Simulation summary

La2Ni3AlGe4 [P-4m2]
functional: DFT-r2SCAN
interband ε_2 at 3 eV: 14
interband ε_2 at 5 eV: 12

monoclinic ordered Zr₀.₅Ti₀.₅PtSn [Pm, no. 6], 119Sn Mössbauer spectrum
functional: DFT-r2SCAN
mean IS (vs. CaSnO₃ or SnO₂): 1.47 mm/s

orthorhombic CdCu₂GeSe₂Te₂ [Fmm2, no. 42]
functional: r2SCAN+rVV10
ε_1 at 633 nm: 7.0
dielectric loss factor ε″ at 633 nm wavelength: 4.8

tetragonal Al₂NpPd₅ [I4/mmm, no. 139]
functional: DFT-r2SCAN
zz component of the Al electric-field-gradient tensor in its principal axis system: -0.49 ×10²¹ V/m²
electric field gradient asymmetry η at the aluminum nucleus: 0.03
Al quadrupolar coupling constant C_Q (absolute value): 1.74 MHz
highest NQR transition frequency for Al: 0.522 MHz

tetragonal AuTaZn [P4/nmm, no. 129]
functional: DFT-r2SCAN
average volume per atom: 16.4 A^3/atom

orthorhombic Tl₅Y₃ [Cmcm, no. 63]
functional: DFT-r2SCAN
average partial charge on yttrium by Bader partitioning: 1.58 e
average partial charge on thallium by Bader partitioning: -0.95 e

rhombohedral Cs₂LiNp₃O₁₂ [R3̄m, no. 166]
functional: DFT-r2SCAN
C11: 121 GPa
C12: 44.9 GPa
C13: 19.2 GPa
C33: 58.7 GPa
C44: 16.4 GPa
C14: -2.6 GPa

monoclinic AsCdPSi [Cc, no. 9]
functional: DFT-HSE06
computed E_g (direct): 1.82 eV
computed band gap including spin-orbit coupling: 1.80 eV

γ-chlorpropamide (C₁₀H₁₃ClN₂O₃S)
functional: r2SCAN+rVV10 shifted to the HSE06 gap
RI at 589 nm (vibration direction 44° from a): 1.63
n (E ∥ b, λ = 589 nm): 1.74
n (λ = 589 nm, E at 34° to c): 1.80

triclinic Cs₂Li₂O₄Ti [P1̄, no. 2]
functional: DFT-r2SCAN
C44: 23.5 GPa
C55: 22.7 GPa
C66: 18.9 GPa
C14: -3.9 GPa
C15: 3.3 GPa
C16: 1.1 GPa

C13H11BrO2 [P21]
functional: r2SCAN+rVV10 shifted to the HSE06 gap
static refractive index n(0): 1.86
ε_inf: 3.47
real refractive index (589 nm): 1.97
long-wavelength refractive-index anisotropy: 0.545
birefringence Δn at 589 nm: 0.742
lowest photon energy with direct absorption coefficient α_dir ≥ 1 μm⁻¹: 2.98 eV

K2Sm2PaSe6 [C2/m]
functional: r2SCAN+rVV10
average partial charge on potassium by Bader partitioning: 0.82 e
average partial charge on samarium by Bader partitioning: 1.87 e
average partial charge on protactinium by Bader partitioning: 2.11 e
average partial charge on selenium by Bader partitioning: -1.25 e